Calculations on PdBa2Se (No. 166) with DFT-PBEsol yield a mh* (harmonic average over directions) of 0.332 m_0, a polycrystalline shear modulus in the Voigt-Reuss-Hill approximation of 17.90 GPa, a VRH Young's modulus of 46.06 GPa, a single-crystal elastic constant C11 of 58.05 GPa and a single-crystal elastic constant C12 of 21.00 GPa.
With DFT-PBEsol, we obtain for FeMgF6 (No. 148) (+2.4% equibiaxial strain in (0001)) a frequency of the lowest Γ-point optical mode (negative values denote imaginary frequencies) of -159.2 cm-1.
As measured, unstrained SrO (Fm-3m) has a static permittivity of 13.3 (273 K, at 2 MHz). With DFT-r2SCAN, we obtain for rocksalt strontium oxide (-2.4% strain along [111], no Poisson relaxation) a static relative permittivity of 15.8.
Calculations on yttrium dicarbide (No. 69) with DFT-PBEsol yield a density of electronic states g(E) within roughly 0.4 eV on either side of the Fermi level of 0.260 states/eV per atom.